DFT results

superlattice of alternating (001) layers of perovskite SrTiO3 and CaTiO3, (1,3) stacking, σ = 0, Pmc2₁, pseudocubic setting, a ≤ b by r2SCAN+rVV10 (remark: not checked against measurements; omits the quantum motion that keeps real SrTiO3 non-polar) → mean Ti polar displacement ⟨ua⟩ 0.004 Å, site-averaged Ti polar displacement δb 0.004 Å, mean Ti polar displacement along the c axis 0.000 Å, ionic polarization calculated from formal charges 0.2 μC/cm2
reaction TaHCp2(NH)* → TaCp2(NH)* + H* on N-terminated ε-TaN(10-11) by rev-vdW-DF2 → dTS(Ta-H), breaking bond 2.79 Å, absolute value of the transition-state imaginary frequency, frozen slab 541 cm-1, net Bader charge of the adsorbate at the transition state -1.20 e, zero-point energy correction to the forward activation energy -0.06 eV
C [Fd-3m], As on C's site next to interstitial C, charge +2, spin 1/2, about Cs symmetry, nucleus: As with 4 C at 1.78 to 1.82 Å, part of the defect, 2.35 Å from the atom with the most spin by r2SCAN on HSE06 geometries (remark: the isotropic part lacks core polarization; in a test radical the isotropic part was over 25% off the all-electron value) → Fermi contact hyperfine constant of ⁷⁵As -40.7 MHz, ⁷⁵As anisotropic HFCC (A∥ − A_iso)/2 -5.43 MHz
Cu(P(CH3)3)(acac) adsorbed on Al-terminated θ-CuAl2(001) precovered with 21.9 Cu per nm², 1.83 nm² cell, acac: acetylacetonate by r2SCAN+rVV10//rev-vdW-DF2 (remark: the same calculation in rev-vdW-DF2 missed its lab check on clean surfaces; the surface itself rearranges; a bond is so stretched that an adsorbate may be little more than its pieces; the layer rearranges into a lower form than its reference; an adsorbed state may be short-lived; it may split as it lands; the layer is metastable) → Ead (negative = bound) -3.60 eV
V_Ge near the Al2O3/Ge(001) interface, 0.6 Å into the Ge from interface 1, the upper (001) face of Ge against Al2O3, at a site bonded to 2 Ge + 2 O by r²SCAN (remark: one site in one model; one charge is only metastable; includes a wider rearrangement of the stack; the carrier is trapped on other atoms nearby; its rebonding leaves an atom further out short of a bond; not converged with the cell's size; the same calculation in HSE06 missed its lab check) → trap energy ET − EV for the 0/-1 transition, referenced to the Ge valence band -0.24 eV
Ni2Si [Pnma], La on Si's site, rich limits set by the pure elements or spontaneous vacancies, ignoring other compounds by r²SCAN (remark: not checked against measurements) → heat of solution of bulk lanthanum at the Ni-rich limit 2.14 eV, heat of solution of bulk lanthanum at the Si-rich limit 3.72 eV
TiSi [Pnma], antisite disorder, long-range order parameter 0.90, where 1 is ordered and 0 random, begun with parallel moments, atoms at rest, averaged over directions by PBEsol + Kubo-Greenwood (remark: not checked against measurements; may be somewhat high, as the method gives the perfect crystal a resistivity too; the host has few or slow carriers, so it may be off severalfold; relaxed without spin) → spin-resolved residual resistivity for spin aligned with the starting magnetization 340 uOhm cm, spin-down residual resistivity (spin antiparallel to the initial moments) 330 uOhm cm
excess chlorine atom in a-Ru72B28, in one cell, at the most stable site, with nearby atoms Ru 2.32, Ru 2.40, Ru 2.41, Ru 2.49, Ru 2.91, Ru 2.92, Ru 2.93 Å away, without zero-point energy by RPBE on rescaled r2SCAN geometries (remark: not checked against measurements; a site's energy may be too low, if the glass itself settled; a cell of the glass isn't fully settled; a most stable site has a host atom moved to another place, and a lower one may have been missed; a learned potential made the glass) → E_sol (most stable site, per atom, vs. Cl2 gas) 2.21 eV